| Compound | Case | Functional | Remark | Result |
|---|---|---|---|---|
| α-cristobalite SiO<sub>2</sub>(101) surface with 4.9 single silanol groups/nm² | reaction O-SiHCl2* + H2O2 → O-SiCl2(OH)* + H2O (oxidant's insertion; following O-H* + SiHCl3 → O-SiHCl2* + HCl; the grafted Si is bonded to one O of the surface), 1.63 nm² cell | transition-state theory on HSE06-D3(BJ)//r2SCAN+rVV10 | not checked against measurements; a lower path may exist | log10 of the barrier-crossing rate in s⁻¹ per vacant site from the gas phase at 100 °C and 1 Torr -7.4; log10 of the barrier-crossing rate in s⁻¹ per vacant site from the gas phase at 200 °C and 1 Torr -5.7; log10 of the barrier-crossing rate in s⁻¹ per vacant site from the gas phase at 300 °C and 1 Torr -4.5; log10 of the barrier-crossing rate in s⁻¹ per vacant site from the gas phase at 400 °C and 1 Torr -3.7; common logarithm of the rate coefficient in s⁻¹ for reaction from the adsorbed state at T = 100 °C -4.6; common logarithm of the rate coefficient in s⁻¹ for reaction from the adsorbed state at T = 200 °C -1.2 |
| Ge(111) with one H on each top Ge atom | etch step (*Ge)3Ge(CH3) + HF(g) → (*Ge)2GeF(CH3) + *GeH (HF breaking the Ge-Ge back bond), 1.25 nm² cell | transition-state theory on HSE06-D3(BJ)//r2SCAN+rVV10 | r2SCAN+rVV10 missed its lab check on barriers | log10 r (r in s⁻¹ per free site) from the gas phase at 1 Torr, 25 °C -31.5; log10 r (r in s⁻¹ per free site) from the gas phase at 1 Torr, 250 °C -16.8; log10 r (r in s⁻¹ per free site) from the gas phase at 1 Torr, 600 °C -8.9; log10 of the unimolecular rate constant in s⁻¹ at 25 °C, adsorbed state to transition state -24.7 |